Calculated properties

With HSE06 on r2SCAN geometries, we obtain for a Ga atom (bonded to 4 O; 3.79 Å from the defect) at an O vacancy (charge +2; the missing O was bonded to 3 Ga; nearest metals Ga at 1.8 Å, Ga at 1.9 Å, Ga at 3.3 Å, Ga at 3.5 Å and Ga at 3.6 Å) in indium gallium oxide (amorphous, 1 In per 5 Ga) (remark: such values missed their lab check; a learned potential made the glass; includes a lasting rearrangement of the glass) a nuclear quadrupole coupling constant C_Q of ⁷¹Ga of 24.6 MHz.
Calculations on a Ga atom (bonded to 5 O at 1.79 to 2.27 Å) in amorphous In-Ga-Zn oxide (In:Ga:Zn = 1:3:6) (defect-free, quenched sample 5) with HSE06 on r2SCAN geometries (remark: such values missed their lab check; a learned potential made the glass; the sign means little, as η is near 1) yield a nuclear quadrupole coupling constant C_Q of ⁷¹Ga of 28.9 MHz.
Calculations on a Ga atom (bonded to 4 O; 3.38 Å from the defect) at an O vacancy (charge 0; the missing O was bonded to 3 Ga; nearest metals Ga at 1.5 Å, Ga at 1.6 Å, Ga at 2.1 Å, Ga at 3.2 Å and Ga at 3.4 Å) in am-Ga2O3 with LAK on r2SCAN geometries (remark: such values missed their lab check; a learned potential made the glass) yield a nuclear quadrupole coupling constant C_Q of ⁷¹Ga of 19.8 MHz.
Calculations on a Ga atom (bonded to 4 O; 3.71 Å from the defect) at an O vacancy (charge 0; the missing O was bonded to 2 In and 1 Ga; nearest metals Ga at 1.5 Å, In at 1.8 Å, In at 2.3 Å, Ga at 3.4 Å and Ga at 3.4 Å) in indium gallium oxide (amorphous, 1 In per 2 Ga) with LAK on r2SCAN geometries (remark: such values missed their lab check; a learned potential made the glass) yield a nuclear quadrupole coupling constant C_Q of ⁷¹Ga of 22.3 MHz.